(010)-oriented 180° domain boundary in polar orthorhombic ZrO$_2$, space group Pca2_1, with the tetragonal pattern reversed and the polar layers shifted by half a cell, strained across the polar axis by 0% along a and -3% along b by r2SCAN+rVV10 (remark: not checked against measurements) → calculated band gap (of a single domain, on the supercell's k-mesh) 4.34 eV, calculated band gap (with the walls, on the supercell's k-mesh) 4.19 eV, valence band edge relative to a single domain's 0.12 eV, conduction band edge relative to a single domain's -0.03 eV